Computed values

[optB88-vdW//rev-vdW-DF2] phosphorus adatom on the (0001) surface of cobalt (remark: the same calculation in rev-vdW-DF2 missed its lab check): reaction energy of formation from gaseous PH3 and gaseous H2 = -1.47 eV